Q: What does LAK on r²SCAN geometries give for an O atom (bonded to 2 Ga and 1 Zn; 2.73 Å from the defect) at interstitial H (charge -1; as H on metal; nearest metals Ga at 1.5 Å, Ga at 2.5 Å, Ga at 2.6 Å, Zn at 3.2 Å and Ga at 3.4 Å) in underdense amorphous InGaZnO<sub>4</sub> of density 5.53 g/cm³ (remark: such values missed their lab check; a learned potential made the glass; usually not the lowest form at this charge; includes a lasting rearrangement of the glass)?
A: The quadrupole coupling C_Q of ¹⁷O is 4.86 MHz.